Calculated properties

| formula | symmetry | method | result |
|---|---|---|---|
| Li4CrPo3O12 | P2 | r2SCAN | first-neighbor distance r(Cr–O) 1.86 Å; first-neighbor distance r(Li–O) 1.90 Å; first-neighbor distance r(Po–O) 2.04 Å |
| WBiLi2O6 | No. 146 | r2SCAN | first-neighbor distance r(W–O) 1.86 Å; first-neighbor distance r(Li–O) 1.94 Å; first-neighbor distance r(Bi–O) 2.14 Å |
| PtRh5Hf4 | No. 12 | r2SCAN | first-neighbor distance r(Hf–Rh) 2.67 Å; first-neighbor distance r(Hf–Pt) 2.77 Å |
| ThCe2Na3Te6 | No. 12 | r²SCAN+rVV10 | first-neighbor distance r(Th–Te) 3.15 Å; first-neighbor distance r(Ce–Te) 3.21 Å; first-neighbor distance r(Na–Te) 3.21 Å |
| In3MgBa3 | No. 12 | r2SCAN | minimum In–In interatomic distance 2.91 Å; first-neighbor distance r(Mg–In) 3.04 Å; first-neighbor distance r(Ba–Mg) 3.60 Å; first-neighbor distance r(Ba–In) 3.66 Å |
| C36H30Br2MnO2P2 | No. 1 | r²SCAN+rVV10 | first-neighbor distance r(H–C) 1.08 Å; minimum C–C interatomic distance 1.38 Å; first-neighbor distance r(P–O) 1.51 Å; first-neighbor distance r(Mn–O) 2.02 Å; first-neighbor distance r(Mn–Br) 2.46 Å |
| ordered Hf0.5Zr0.5VAs | No. 107 | r2SCAN | first-neighbor distance r(V–As) 2.60 Å; first-neighbor distance r(Hf–As) 2.73 Å; first-neighbor distance r(Zr–As) 2.73 Å |
| Ti2Ni2InBi | I-42d | r2SCAN | first-neighbor distance r(Ti–Ni) 2.54 Å; first-neighbor distance r(Ni–In) 2.58 Å; first-neighbor distance r(Ni–Bi) 2.59 Å |
| PdTiHf | No. 129 | r2SCAN | first-neighbor distance r(Ti–Pd) 2.73 Å; first-neighbor distance r(Hf–Pd) 2.88 Å |
| AgYCaTe2Se | No. 63 | r²SCAN+rVV10 | first-neighbor distance r(Ag–Se) 2.65 Å; first-neighbor distance r(Ag–Te) 2.75 Å; first-neighbor distance r(Y–Se) 2.97 Å; first-neighbor distance r(Ca–Se) 3.01 Å |
| CdTm2S4 | No. 227 | r2SCAN | first-neighbor distance r(Cd–S) 2.56 Å; first-neighbor distance r(Tm–S) 2.69 Å |
| CaBa2F8 | No. 8 | r2SCAN | minimum F–F interatomic distance 2.00 Å; first-neighbor distance r(Ca–F) 2.24 Å; first-neighbor distance r(Ba–F) 2.57 Å |
| Y7S | No. 63 | r2SCAN | first-neighbor distance r(Y–S) 2.84 Å; minimum Y–Y interatomic distance 3.47 Å |
| Cu2Pd5Ca2Ge | No. 127 | r2SCAN | first-neighbor distance r(Pd–Cu) 2.51 Å; first-neighbor distance r(Ca–Cu) 2.68 Å; first-neighbor distance r(Pd–Ge) 2.72 Å |
| Zn6AuPt | No. 166 | r2SCAN | minimum Zn–Zn interatomic distance 2.59 Å; first-neighbor distance r(Pt–Zn) 2.63 Å; first-neighbor distance r(Au–Zn) 2.67 Å |
| C19H17ClO | P21 | r²SCAN+rVV10 | first-neighbor distance r(C–H) 1.08 Å; minimum C–C interatomic distance 1.31 Å; first-neighbor distance r(C–O) 1.36 Å; first-neighbor distance r(C–Cl) 1.74 Å |
| ordered BaTe0.75S0.25 | No. 47 | r²SCAN+rVV10 | first-neighbor distance r(Ba–S) 3.29 Å; first-neighbor distance r(Ba–Te) 3.41 Å |
| In2ZnSe3S | No. 1 | r²SCAN+rVV10 | first-neighbor distance r(Zn–S) 2.34 Å; first-neighbor distance r(Zn–Se) 2.46 Å; first-neighbor distance r(In–S) 2.49 Å |
| Ca7Au3 | Pbca | r2SCAN | first-neighbor distance r(Ca–Au) 2.95 Å |
| Re4SmSi2 | No. 136 | r2SCAN | first-neighbor distance r(Re–Si) 2.45 Å; first-neighbor distance r(Sm–Si) 3.01 Å |
| SnKH3 | No. 11 | r2SCAN | first-neighbor distance r(Sn–H) 1.80 Å; first-neighbor distance r(K–H) 2.85 Å |
| Pt4Pd3Ni | No. 12 | r2SCAN | first-neighbor distance r(Ni–Pt) 2.70 Å; first-neighbor distance r(Pd–Pt) 2.70 Å |
| Al2Cu2Zr | No. 139 | r2SCAN | minimum Cu–Cu interatomic distance 2.26 Å; first-neighbor distance r(Cu–Al) 2.42 Å; first-neighbor distance r(Zr–Cu) 2.98 Å |
| Al3Ni4Mn | No. 166 | r2SCAN | first-neighbor distance r(Ni–Al) 2.47 Å; first-neighbor distance r(Mn–Ni) 2.49 Å |
| CuZrSc2 | No. 123 | r2SCAN | first-neighbor distance r(Sc–Cu) 2.81 Å; minimum Zr–Zr interatomic distance 3.19 Å |
| Pd6GaTe | P4/mmm | r2SCAN | first-neighbor distance r(Pd–Ga) 2.73 Å; minimum Pd–Pd interatomic distance 2.73 Å; first-neighbor distance r(Pd–Te) 2.82 Å |
| C13H9F2NO | No. 2 | r²SCAN+rVV10 | first-neighbor distance r(H–N) 1.02 Å; first-neighbor distance r(C–H) 1.08 Å; first-neighbor distance r(C–O) 1.23 Å; first-neighbor distance r(C–F) 1.35 Å; minimum C–C interatomic distance 1.38 Å |
| YSi | No. 62 | r2SCAN | minimum Si–Si interatomic distance 2.48 Å; first-neighbor distance r(Y–Si) 2.95 Å |
| YLaLi2Te4 | No. 10 | r²SCAN+rVV10 | first-neighbor distance r(Li–Te) 3.01 Å; first-neighbor distance r(Y–Te) 3.09 Å; first-neighbor distance r(La–Te) 3.19 Å |
| LaCaSbTe | No. 160 | r²SCAN+rVV10 | first-neighbor distance r(La–Sb) 3.18 Å; first-neighbor distance r(Ca–Sb) 3.19 Å; first-neighbor distance r(Ca–Te) 3.25 Å |
| ErZnAl | P63/mmc | r2SCAN | first-neighbor distance r(Zn–Al) 2.55 Å; first-neighbor distance r(Er–Zn) 3.10 Å |
| AuPt5 | No. 12 | r2SCAN | minimum Pt–Pt interatomic distance 2.77 Å; minimum Au–Au interatomic distance 2.79 Å |